{"formula": "amorphous In-Zn-O with In:Zn = 1:2", "case": "O atom (neighbours Zn at 2.00 Å (which has 4 O), In at 2.13 Å (5 O), In at 2.19 Å (6 O), In at 2.20 Å (5 O)), no defects, quench #4, broadening = 1 eV, energy calibrated to expt. ZnO peak", "xc": "r²SCAN with half a core hole", "remark": "not checked against measurements; a learned potential made the glass", "O K-edge XAS peak cross-section (1st of 3 peaks) [Mb]": 1.17, "O K-edge XAS intensity at the top of peak 2 of 3 (as a cross section) [Mb]": 0.79, "O K-edge XANES peak cross-section (peak 3 of 3) [Mb]": 0.81}
{"formula": "amorphous In-Ga-Zn oxide (In:Ga:Zn = 1:1:2)", "case": "O atom (neighbours Ga at 1.85 Å (which has 4 O), Zn at 1.92 Å (5 O), In at 2.04 Å (5 O); 3.28 Å from the defect) at an O vacancy (charge 0; the missing O was bonded to 1 In, 1 Ga and 2 Zn; nearest metals Ga at 1.6 Å, In at 1.6 Å, Zn at 2.7 Å, Zn at 2.9 Å and Ga at 3.1 Å), 1 eV broadening, energy scale calibrated to ZnO's measured peak", "xc": "LAK with a full core hole on r²SCAN geometries", "remark": "not checked against measurements; a learned potential made the glass", "O K-edge XAS peak cross-section (1st of 4 peaks) [Mb]": 0.76, "O K-edge XAS intensity at the top of peak 2 of 4 (as a cross section) [Mb]": 0.85, "O K-edge XANES peak cross-section (peak 3 of 4) [Mb]": 0.58, "photoabsorption cross-section σ at O K-edge peak 4 of 4 [Mb]": 0.42}
{"formula": "amorphous Ga-Zn-O with Ga:Zn = 1:1", "case": "O atom (of a hydroxyl; neighbours Zn at 1.94 Å (which has 4 O), Zn at 2.08 Å (4 O), Zn at 2.20 Å (4 O); H at 0.968 Å; 0.97 Å from the defect) at interstitial H (charge +1; as a hydroxyl; nearest metals Zn at 2.3 Å, Zn at 2.4 Å, Zn at 2.4 Å, Zn at 2.6 Å and Ga at 3.6 Å), broadening = 1 eV, energy calibrated to expt. ZnO peak", "xc": "r²SCAN with a full core hole", "remark": "not checked against measurements; a learned potential made the glass", "O K-edge XAS peak cross-section (1st of 2 peaks) [Mb]": 1.44, "O K-edge XAS intensity at the top of peak 2 of 2 (as a cross section) [Mb]": 0.56}
{"formula": "low-density a-InGaZnO4 model with ρ = 4.75 g·cm⁻³", "case": "O atom (neighbours Ga at 1.90 Å (which has 4 O), In at 2.13 Å (5 O), In at 2.23 Å (6 O), In at 2.43 Å (6 O)), defect-free, quenched sample 8, rearranged to a lower-energy structure, broadened by 1 eV, energy axis aligned to the experimental ZnO peak", "xc": "r²SCAN with a full core hole", "remark": "not checked against measurements; a learned potential made the glass", "O K-edge XAS peak cross-section (1st of 4 peaks) [Mb]": 1.05, "O K-edge XAS intensity at the top of peak 2 of 4 (as a cross section) [Mb]": 1.03, "O K-edge XANES peak cross-section (peak 3 of 4) [Mb]": 0.56, "photoabsorption cross-section σ at O K-edge peak 4 of 4 [Mb]": 0.48}
{"formula": "In-Ga-Zn oxide (amorphous, 3:2:1 metal atomic ratio)", "case": "mean spectrum of 8 random O atoms, no defects, quench #7, broadening = 1 eV, energy calibrated to expt. ZnO peak", "xc": "r²SCAN with a full core hole", "remark": "not checked against measurements; a learned potential made the glass", "O K-edge XAS peak cross-section (1st of 2 peaks) [Mb]": 0.95, "O K-edge XAS intensity at the top of peak 2 of 2 (as a cross section) [Mb]": 0.78}
{"formula": "In-Ga-Zn oxide (amorphous, 4:1:1 metal atomic ratio)", "case": "O atom (neighbours In at 2.12 Å (which has 6 O), In at 2.15 Å (4 O), In at 2.22 Å (6 O), In at 2.33 Å (5 O); 2.38 Å from the defect) at an O vacancy (charge 0; the missing O was bonded to 4 In; nearest metals In at 1.6 Å, In at 1.9 Å, In at 2.0 Å, In at 2.7 Å and In at 3.6 Å), broadening = 1 eV, energy calibrated to expt. ZnO peak", "xc": "r²SCAN with a full core hole", "remark": "not checked against measurements; a learned potential made the glass", "O K-edge XAS peak cross-section (1st of 4 peaks) [Mb]": 0.87, "O K-edge XAS intensity at the top of peak 2 of 4 (as a cross section) [Mb]": 0.70, "O K-edge XANES peak cross-section (peak 3 of 4) [Mb]": 1.04, "photoabsorption cross-section σ at O K-edge peak 4 of 4 [Mb]": 0.31}
{"formula": "amorphous In-Ga-O with In:Ga = 3:1", "case": "O atom (neighbours In at 2.08 Å (which has 5 O), In at 2.11 Å (6 O), In at 2.12 Å (6 O)), no defects, quench #5, broadening = 1 eV, energy calibrated to expt. ZnO peak", "xc": "r²SCAN with half a core hole", "remark": "not checked against measurements; a learned potential made the glass", "O K-edge XAS peak cross-section (1st of 3 peaks) [Mb]": 1.22, "O K-edge XAS intensity at the top of peak 2 of 3 (as a cross section) [Mb]": 0.72, "O K-edge XANES peak cross-section (peak 3 of 3) [Mb]": 0.99}
{"formula": "Ga2O3 in the amorphous phase", "case": "O atom (neighbours Ga at 1.84 Å (which has 4 O), Ga at 1.86 Å (5 O), Ga at 2.04 Å (5 O)), no defects, quench #5, broadening = 1 eV, energy calibrated to expt. ZnO peak", "xc": "LAK with a full core hole on r²SCAN geometries", "remark": "not checked against measurements; a learned potential made the glass", "O K-edge XAS peak cross-section (1st of 3 peaks) [Mb]": 1.38, "O K-edge XAS intensity at the top of peak 2 of 3 (as a cross section) [Mb]": 0.75, "O K-edge XANES peak cross-section (peak 3 of 3) [Mb]": 0.67}
{"formula": "amorphous In-Zn oxide (In:Zn = 5:1)", "case": "O atom (neighbours Zn at 2.11 Å (which has 5 O), Zn at 2.16 Å (4 O), In at 2.17 Å (5 O), In at 2.18 Å (3 O); 2.62 Å from the defect) at an O vacancy (charge 0; the missing O was bonded to 2 In and 1 Zn; nearest metals In at 1.2 Å, In at 2.1 Å, Zn at 2.2 Å, Zn at 3.1 Å and In at 3.4 Å), 1 eV broadening, energy scale calibrated to ZnO's measured peak", "xc": "r²SCAN with half a core hole", "remark": "not checked against measurements; a learned potential made the glass", "O K-edge XAS peak cross-section (1st of 5 peaks) [Mb]": 0.99, "O K-edge XAS intensity at the top of peak 2 of 5 (as a cross section) [Mb]": 1.00, "O K-edge XANES peak cross-section (peak 3 of 5) [Mb]": 0.89, "photoabsorption cross-section σ at O K-edge peak 4 of 5 [Mb]": 0.52, "photoabsorption cross-section σ at O K-edge peak 5 of 5 [Mb]": 0.60}
{"formula": "In-Ga-Zn oxide (amorphous, 2:1:1 metal atomic ratio)", "case": "O atom (neighbours Ga at 1.88 Å (which has 4 O), In at 2.12 Å (5 O), In at 2.24 Å (6 O), In at 2.65 Å (6 O)), no defects, quench #6, broadening = 1 eV, energy calibrated to expt. ZnO peak", "xc": "r²SCAN with half a core hole", "remark": "not checked against measurements; a learned potential made the glass", "O K-edge XAS peak cross-section (1st of 4 peaks) [Mb]": 1.17, "O K-edge XAS intensity at the top of peak 2 of 4 (as a cross section) [Mb]": 1.08, "O K-edge XANES peak cross-section (peak 3 of 4) [Mb]": 0.43, "photoabsorption cross-section σ at O K-edge peak 4 of 4 [Mb]": 0.45}
{"formula": "amorphous Ga-Zn-O with Ga:Zn = 2:1", "case": "O atom (neighbours Ga at 1.88 Å (which has 4 O), Ga at 1.92 Å (4 O), Zn at 2.05 Å (4 O), Zn at 2.11 Å (4 O)), no defects, quench #6, broadening = 1 eV, energy calibrated to expt. ZnO peak", "xc": "r²SCAN with half a core hole", "remark": "not checked against measurements; a learned potential made the glass", "O K-edge peak absorption cross section (single peak) [Mb]": 1.58}
{"formula": "amorphous Ga-Zn oxide (Ga:Zn = 5:1)", "case": "O atom (neighbours Ga at 1.84 Å (which has 4 O), Ga at 2.01 Å (4 O), Zn at 2.05 Å (5 O), Ga at 2.23 Å (5 O); 2.58 Å from the defect) at an O vacancy (charge +2; the missing O was bonded to 3 Ga; nearest metals Ga at 2.1 Å, Ga at 2.6 Å, Ga at 2.7 Å, Ga at 2.9 Å and Ga at 3.8 Å), 1 eV broadening, energy scale calibrated to ZnO's measured peak", "xc": "r²SCAN with half a core hole", "remark": "not checked against measurements; a learned potential made the glass; includes a lasting rearrangement of the glass", "O K-edge XAS peak cross-section (1st of 3 peaks) [Mb]": 1.06, "O K-edge XAS intensity at the top of peak 2 of 3 (as a cross section) [Mb]": 1.00, "O K-edge XANES peak cross-section (peak 3 of 3) [Mb]": 0.94}
{"formula": "In-Ga-Zn oxide (amorphous, 1:3:2 metal atomic ratio)", "case": "O atom (neighbours Zn at 1.92 Å (which has 4 O), Zn at 2.03 Å (4 O), In at 2.05 Å (4 O)), no defects, quench #7, broadening = 1 eV, energy calibrated to expt. ZnO peak", "xc": "LAK with a full core hole on r²SCAN geometries", "remark": "not checked against measurements; a learned potential made the glass", "O K-edge XAS peak cross-section (1st of 2 peaks) [Mb]": 0.92, "O K-edge XAS intensity at the top of peak 2 of 2 (as a cross section) [Mb]": 0.86}
{"formula": "In2O3 in the amorphous phase", "case": "O atom (neighbours In at 2.07 Å (which has 5 O), In at 2.08 Å (5 O), In at 2.22 Å (6 O)), no defects, quench #7, broadening = 1 eV, energy calibrated to expt. ZnO peak", "xc": "r²SCAN with a full core hole", "remark": "not checked against measurements; a learned potential made the glass", "O K-edge XAS peak cross-section (1st of 2 peaks) [Mb]": 0.90, "O K-edge XAS intensity at the top of peak 2 of 2 (as a cross section) [Mb]": 0.90}
{"formula": "amorphous In-Ga-O with In:Ga = 2:1", "case": "O atom (neighbours Ga at 1.86 Å (which has 5 O), Ga at 1.87 Å (6 O), In at 2.15 Å (6 O)), no defects, quench #4, broadening = 1 eV, energy calibrated to expt. ZnO peak", "xc": "r²SCAN with half a core hole", "remark": "not checked against measurements; a learned potential made the glass", "O K-edge XAS peak cross-section (1st of 2 peaks) [Mb]": 0.96, "O K-edge XAS intensity at the top of peak 2 of 2 (as a cross section) [Mb]": 1.02}
{"formula": "amorphous In-Zn-O with In:Zn = 1:5", "case": "O atom (neighbours Zn at 1.91 Å (which has 4 O), Zn at 1.99 Å (5 O), In at 2.16 Å (6 O), In at 2.28 Å (5 O)), no defects, quench #5, broadening = 1 eV, energy calibrated to expt. ZnO peak", "xc": "r²SCAN with half a core hole", "remark": "not checked against measurements; a learned potential made the glass", "O K-edge XAS peak cross-section (1st of 3 peaks) [Mb]": 1.00, "O K-edge XAS intensity at the top of peak 2 of 3 (as a cross section) [Mb]": 0.84, "O K-edge XANES peak cross-section (peak 3 of 3) [Mb]": 0.61}
{"formula": "In-Ga-Zn oxide (amorphous, 1:4:1 metal atomic ratio)", "case": "O atom (neighbours Ga at 1.85 Å (which has 5 O), Ga at 1.86 Å (4 O), Zn at 2.05 Å (5 O), Ga at 2.07 Å (6 O)), no defects, quench #7, broadening = 1 eV, energy calibrated to expt. ZnO peak", "xc": "LAK with a full core hole on r²SCAN geometries", "remark": "not checked against measurements; a learned potential made the glass", "O K-edge XAS peak cross-section (1st of 4 peaks) [Mb]": 1.40, "O K-edge XAS intensity at the top of peak 2 of 4 (as a cross section) [Mb]": 0.59, "O K-edge XANES peak cross-section (peak 3 of 4) [Mb]": 0.58, "photoabsorption cross-section σ at O K-edge peak 4 of 4 [Mb]": 0.52}
{"formula": "In-Ga-Zn oxide (amorphous, 2:2:1 metal atomic ratio)", "case": "mean spectrum of 8 random O atoms, no defects, quench #5, broadening = 1 eV, energy calibrated to expt. ZnO peak", "xc": "r²SCAN with a full core hole", "remark": "not checked against measurements; a learned potential made the glass", "O K-edge peak absorption cross section (single peak) [Mb]": 1.01}
{"formula": "In-Ga-Zn oxide (amorphous, 2:1:3 metal atomic ratio)", "case": "O atom (neighbours Zn at 1.97 Å (which has 4 O), In at 2.03 Å (5 O), In at 2.13 Å (6 O)), no defects, quench #6, broadening = 1 eV, energy calibrated to expt. ZnO peak", "xc": "r²SCAN with half a core hole", "remark": "not checked against measurements; a learned potential made the glass", "O K-edge XAS peak cross-section (1st of 2 peaks) [Mb]": 1.20, "O K-edge XAS intensity at the top of peak 2 of 2 (as a cross section) [Mb]": 0.74}
{"formula": "amorphous In-Ga-Zn oxide (In:Ga:Zn = 3:1:2)", "case": "O atom (neighbours Ga at 1.84 Å (which has 4 O), Zn at 2.00 Å (4 O), In at 2.25 Å (6 O)), defect-free, quenched sample 5, 1 eV broadening, energy scale calibrated to ZnO's measured peak", "xc": "r²SCAN with a full core hole", "remark": "not checked against measurements; a learned potential made the glass", "O K-edge XAS peak cross-section (1st of 2 peaks) [Mb]": 1.27, "O K-edge XAS intensity at the top of peak 2 of 2 (as a cross section) [Mb]": 0.47}
{"formula": "amorphous In-Ga-Zn oxide (In:Ga:Zn = 10:1:1)", "case": "O atom (of a hydroxyl; neighbours In at 2.16 Å (which has 6 O), In at 2.22 Å (5 O), In at 2.46 Å (6 O); H at 0.970 Å; 0.97 Å from the defect) at interstitial H (charge +1; as a hydroxyl; nearest metals In at 2.5 Å, In at 2.6 Å, In at 2.6 Å, In at 2.8 Å and In at 3.1 Å), 1 eV broadening, energy scale calibrated to ZnO's measured peak", "xc": "r²SCAN with a full core hole", "remark": "not checked against measurements; a learned potential made the glass; includes a lasting rearrangement of the glass", "O K-edge XAS peak cross-section (1st of 3 peaks) [Mb]": 1.45, "O K-edge XAS intensity at the top of peak 2 of 3 (as a cross section) [Mb]": 0.86, "O K-edge XANES peak cross-section (peak 3 of 3) [Mb]": 0.85}
{"formula": "amorphous In-Zn-O with In:Zn = 1:1", "case": "O atom (neighbours Zn at 2.02 Å (which has 5 O), In at 2.17 Å (5 O), In at 2.18 Å (5 O), Zn at 2.29 Å (4 O); 2.66 Å from the defect) at an O vacancy (charge 0; the missing O was bonded to 2 In and 2 Zn; nearest metals In at 1.7 Å, In at 2.0 Å, Zn at 2.1 Å, Zn at 2.5 Å and In at 3.6 Å), broadening = 1 eV, energy calibrated to expt. ZnO peak", "xc": "LAK with a full core hole on r²SCAN geometries", "remark": "not checked against measurements; a learned potential made the glass", "O K-edge XAS peak cross-section (1st of 2 peaks) [Mb]": 0.96, "O K-edge XAS intensity at the top of peak 2 of 2 (as a cross section) [Mb]": 0.75}
{"formula": "In-Ga-Zn oxide (amorphous, 1:3:6 metal atomic ratio)", "case": "O atom (of a hydroxyl; neighbours Ga at 1.87 Å (which has 5 O), Zn at 2.05 Å (4 O); H at 1.022 Å; 1.02 Å from the defect) at interstitial H (charge +1; as a hydroxyl; nearest metals Ga at 2.4 Å, Ga at 2.5 Å, Zn at 2.6 Å, Zn at 2.7 Å and Ga at 2.9 Å), broadening = 1 eV, energy calibrated to expt. ZnO peak", "xc": "r²SCAN with a full core hole", "remark": "not checked against measurements; a learned potential made the glass", "O K-edge XAS peak cross-section (1st of 3 peaks) [Mb]": 0.72, "O K-edge XAS intensity at the top of peak 2 of 3 (as a cross section) [Mb]": 0.71, "O K-edge XANES peak cross-section (peak 3 of 3) [Mb]": 1.51}
{"formula": "amorphous In-Ga-O with In:Ga = 1:2", "case": "O atom (neighbours Ga at 1.91 Å (which has 4 O), Ga at 1.91 Å (5 O), In at 2.12 Å (6 O), In at 2.58 Å (6 O)), no defects, quench #4, broadening = 1 eV, energy calibrated to expt. ZnO peak", "xc": "LAK with a full core hole on r²SCAN geometries", "remark": "not checked against measurements; a learned potential made the glass", "O K-edge XAS peak cross-section (1st of 3 peaks) [Mb]": 1.04, "O K-edge XAS intensity at the top of peak 2 of 3 (as a cross section) [Mb]": 0.95, "O K-edge XANES peak cross-section (peak 3 of 3) [Mb]": 0.80}